r2SCAN shifted to the HSE06 gap predicts that ZrTaO4 (I41md) has a long-wavelength refractive index of 4.24, an ε<sub>inf</sub> of 18.0, a n at 589 nm of 1.09, an optical anisotropy Δn in the long-wavelength limit of 1.222, an optical birefringence at 589 nm of 0.638 and a direct absorption edge (α = 1 μm⁻¹) of 0.83 eV.
r2SCAN+rVV10 shifted to the HSE06 gap predicts that C<sub>7</sub>H<sub>13</sub>N<sub>3</sub>O<sub>3</sub> (P2<sub>1</sub>) has a long-wavelength refractive index of 1.66, an ε<sub>inf</sub> of 2.76, a n at 589 nm of 1.69, an optical anisotropy Δn in the long-wavelength limit of 0.287, an optical birefringence at 589 nm of 0.324 and a ν<sub>d</sub> of 31.
r2SCAN shifted to the HSE06 gap predicts that LaRuF<sub>6</sub> (Fm-3m) has a long-wavelength refractive index of 1.48, an ε<sub>inf</sub> of 2.20, a n at 589 nm of 1.50, a direct absorption edge (α = 1 μm⁻¹) of 4.16 eV, a theoretical blueshift of the absorption onset from the bandgap of 1.48 eV and a direct absorption edge (α = 10 μm⁻¹) of 5.40 eV.
r2SCAN shifted to the HSE06 gap predicts that Pr2(CN2)3 (C2/m) has a long-wavelength refractive index of 2.06, an ε<sub>inf</sub> of 4.24, a n at 589 nm of 2.13, an optical anisotropy Δn in the long-wavelength limit of 0.722, an optical birefringence at 589 nm of 0.812 and a ν<sub>d</sub> of 21.
r2SCAN+U shifted to the HSE06 gap gives CsCrF<sub>4</sub> (P-62m) a long-wavelength refractive index of 1.52, an ε<sub>inf</sub> of 2.30, a n at 589 nm of 1.53, an optical anisotropy Δn in the long-wavelength limit of 0.017, an optical birefringence at 589 nm of 0.018 and a ν<sub>d</sub> of 71.
r2SCAN shifted to the HSE06 gap gives Na<sub>3</sub>Np<sub>3</sub>ZrS<sub>8</sub> (R-3m) a long-wavelength refractive index of 2.64, an ε<sub>inf</sub> of 6.98, a n at 589 nm of 2.76, an optical anisotropy Δn in the long-wavelength limit of 0.650, an optical birefringence at 589 nm of 0.688 and a direct absorption edge (α = 1 μm⁻¹) of 1.29 eV.
r2SCAN shifted to the HSE06 gap gives Na<sub>2</sub>SrMg(PO<sub>4</sub>)<sub>2</sub> (P2<sub>1</sub>/c) a long-wavelength refractive index of 1.61, an ε<sub>inf</sub> of 2.60, a n at 589 nm of 1.62, an optical anisotropy Δn in the long-wavelength limit of 0.009, an optical birefringence at 589 nm of 0.009 and a ν<sub>d</sub> of 81.
r2SCAN shifted to the HSE06 gap predicts that La<sub>4</sub>O<sub>3</sub>N<sub>2</sub> (C2/m) has a long-wavelength refractive index of 2.25, an ε<sub>inf</sub> of 5.07, a n at 589 nm of 2.36, an optical anisotropy Δn in the long-wavelength limit of 0.051, an optical birefringence at 589 nm of 0.058 and a direct absorption edge (α = 1 μm⁻¹) of 3.26 eV.
r2SCAN shifted to the HSE06 gap predicts that Sm<sub>2</sub>O<sub>2</sub>S (P-3m1) has a long-wavelength refractive index of 2.18, an ε<sub>inf</sub> of 4.74, a n at 589 nm of 2.24, an optical anisotropy Δn in the long-wavelength limit of 0.002, an optical birefringence at 589 nm of 0.000 and a ν<sub>d</sub> of 28.
r2SCAN shifted to the HSE06 gap predicts that parahopeite (Zn<sub>3</sub>(PO<sub>4</sub>)<sub>2</sub>·4H<sub>2</sub>O) has a long-wavelength refractive index of 1.61, an ε<sub>inf</sub> of 2.58, a n at 589 nm of 1.62, an optical anisotropy Δn in the long-wavelength limit of 0.037, an optical birefringence at 589 nm of 0.037 and a ν<sub>d</sub> of 75. In experiments on it, the refractive index is 1.625 (parahopeite, single crystal, at 589 nm). In experiments on Zn3(PO4)2(H2O)4 (hopeite, Pnma), the size of the birefringence is 0.0115 (single crystal, at 589 nm, gamma minus alpha).
r2SCAN shifted to the HSE06 gap predicts that BaSrCu<sub>2</sub>O<sub>4</sub> (P4/mmm) has a long-wavelength refractive index of 2.58, an ε<sub>inf</sub> of 6.65, a n at 589 nm of 3.27, an optical anisotropy Δn in the long-wavelength limit of 0.849, an optical birefringence at 589 nm of 1.689 and a direct absorption edge (α = 1 μm⁻¹) of 2.51 eV.
r2SCAN+rVV10 shifted to the HSE06 gap predicts that Rb<sub>3</sub>NaCe<sub>2</sub>S<sub>6</sub> (C2/m) has a long-wavelength refractive index of 2.23, an ε<sub>inf</sub> of 4.99, a n at 589 nm of 2.49, an optical anisotropy Δn in the long-wavelength limit of 0.162, an optical birefringence at 589 nm of 0.298 and a direct absorption edge (α = 1 μm⁻¹) of 2.60 eV.